We ran r²SCAN on Ta5Ga3 (I4/mcm) and found that its sum of the 0 K compliance matrix elements S11 and S12 is 2.35 1/TPa, its s13(0 K) is -0.76 1/TPa and its s33(0 K) is 3.53 1/TPa.
We ran r²SCAN on Zn2BeO3 (Imm2) (remark: without LO-TO splitting) and found that its highest Γ-point phonon frequency is 748 cm^-1.
When n-type carriers in Mg2CdTe3 (Cc, monoclinic) is calculated with HSE06 + SOC, the peak τ-scaled power factor σS²/τ at 300 K is 1.6 ×10¹⁰ W/(m K² s), the peak τ-scaled power factor σS²/τ at 600 K is 4.4 ×10¹⁰ W/(m K² s) and the peak τ-scaled power factor σS²/τ at 900 K is 9.3 ×10¹⁰ W/(m K² s).
When n-type carriers in Sr3WO6 (tristrontium tungstate) (Cc, monoclinic) is calculated with r²SCAN + SOC, the thermoelectric power at 600 K and a carrier density of 1e+18 cm⁻³ is -684 μV K⁻¹, the thermoelectric power at 600 K and a carrier density of 1e+19 cm⁻³ is -486 μV K⁻¹, the thermoelectric power at 600 K and a carrier density of 1e+20 cm⁻³ is -288 μV K⁻¹ and the thermoelectric power at 600 K and a carrier density of 1e+21 cm⁻³ is -87 μV K⁻¹.